formula, symmetry, method, volume [Å³ per atom]
Sr4Zn2N2AsP, Pm, MACE-MPA-0+D3(BJ) (machine-learned potential), 21.2